Calculated properties

| Formula | Space group | Method | Result |
|---|---|---|---|
| palladous sulfate | C2/c | r2SCAN shifted to the HSE06 gap | static refractive index n(0) 1.86; high-frequency dielectric constant ε∞ 3.46; index of refraction at 589 nm 1.93; long-wavelength Δn 0.139; birefringence at 589 nm 0.153; reciprocal dispersive power 14 |
| TlCrGeSe3 | P21/m | r2SCAN+rVV10 shifted to the HSE06 gap | static refractive index n(0) 3.50; high-frequency dielectric constant ε∞ 12.3; index of refraction at 589 nm 4.03; long-wavelength Δn 0.567; birefringence at 589 nm 1.033; threshold energy for direct absorption of 1 per micrometer 0.79 eV |
| Na4SnTe4 | P212121 | r2SCAN+rVV10 shifted to the HSE06 gap | static refractive index n(0) 2.49; high-frequency dielectric constant ε∞ 6.20; index of refraction at 589 nm 2.96; long-wavelength Δn 0.014; birefringence at 589 nm 0.065; threshold energy for direct absorption of 1 per micrometer 2.07 eV |
| LaAg(SO4)2 | P-1 | r2SCAN shifted to the HSE06 gap | static refractive index n(0) 1.72; high-frequency dielectric constant ε∞ 2.97; index of refraction at 589 nm 1.74; long-wavelength Δn 0.038; birefringence at 589 nm 0.040; reciprocal dispersive power 71 |